First-principles data

Zr₂NbIn in P4/mmm
functional: isotropic Eliashberg theory in PBEsol
isotropic Migdal–Eliashberg critical temperature: 4.4 K

Ca5In2Sb6 in Pbam
functional: r²SCAN
electronic part of the relative permittivity (εel): 12.72
lowest optical phonon frequency at Γ: 32 1/cm
maximum zone-center phonon frequency with LO-TO splitting: 216 1/cm

ScTeI in F4̄3m
functional: r2SCAN+D4
minimum splitting between the top two valence bands near the VBM: 0.00 eV
lowest hole effective mass in any crystal direction: 1.04 m_0
mh* along the heaviest direction: 1.04 m_0
VB1–VB2 splitting at the VBM: 0.00 eV
energy separation between the CBM and the opposite-spin conduction band edge: 0.00 eV
splitting between the spin-up and spin-down valence band maxima: 0.00 eV

SnGeO₃ in R3̄
functional: r²SCAN
electron effective mass in the lightest direction: 0.72 m_0
maximum directional electron effective mass: 3.35 m_0
m*_DOS,e: 3.63 m_0
CB to CB+1 separation ΔE at the CBM k-point: 1.39 eV
minimum energy separation to the next conduction band for states near the CBM: 1.00 eV
lowest hole effective mass in any crystal direction: 0.42 m_0

LiAgGe₂Te₃ in Cm, gap: HSE06, wavelength: 589, thickness: 500
functional: r2SCAN with independent particles and HSE06's gap, where absorption reaches 1 per μm
remark: by direct transitions alone, 0.10 eV above the indirect gap
optical absorption edge taken at α = 1 μm⁻¹: 1.20 eV

La3(B3O6)(BH4)2(BO3)(OH) in Pm
functional: HSE06
formation energy from the elements: -1.8 eV per atom

MgHF in C2/m
functional: r2SCAN, on the structure from HSE06, of the electrons alone, at long wavelengths
r2SCAN refractive index: 1.425
birefringence Δn (r2SCAN): 0.163

Ba₅Ac₂Nb₁₆O₄₀ in Pm
functional: r²SCAN
formation energy from the elements: -3.0 eV per atom

wurtzite ZnO
functional: r²SCAN
electronic part of the relative permittivity (εel): 4.37
lowest optical phonon frequency at Γ: 92 1/cm
maximum zone-center phonon frequency with LO-TO splitting: 567 1/cm
average polar-mode frequency ⟨ω⟩: 389 1/cm
experiment: electronic permittivity = 3.7 (optical frequencies)

ScCoSn in P6₃/mmc
functional: r²SCAN
crystallographic density Dx: 6.93 g/cm^3
energy above the lowest-energy combination of other phases: 65 meV atom⁻¹
atomisation energy per atom: 4.42 eV per atom
density of states at the Fermi level: 0.48 per eV per atom

KAu₂Bi in Cmcm
functional: r2SCAN+rVV10
volume per atom: 30 Å³/atom

Mn5Si3-type Y₅Si₃
functional: r2SCAN+rVV10
formation energy from the elements: -0.8 eV per atom

Li₂Pd in P6/mmm
functional: r²SCAN
formation energy from the elements: -0.3 eV per atom

SrPtN in P4₂/mmc
functional: r²SCAN
crystallographic density Dx: 8.74 g/cm^3
energy above the lowest-energy combination of other phases: -24 meV atom⁻¹
atomisation energy per atom: 4.91 eV per atom
density of states at the Fermi level: 0.29 per eV per atom

Sn₆TaOF₁₅ in Cc
functional: r2SCAN+rVV10
crystallographic density Dx: 5.26 g/cm^3
energy above the lowest-energy combination of other phases: 5 meV atom⁻¹
atomisation energy per atom: 4.62 eV per atom

RaAc₂Sn₂GeO₁₀ in P4/mmm
functional: a calculation of effective masses (r2SCAN on HSE06's structure, without spin-orbit coupling)
remark: or more
mh* along the heaviest direction: 50 m_0